Compound & Space group & System & Method & Substitution energy [eV] \\
\hline
MoAl4 intermetallic & Cm, #8 & Sn on the Mo site (Sn_Mo) (10-fold site), on 1 of 6 sublattice sites & DFT-PBEsol & 2.7 \\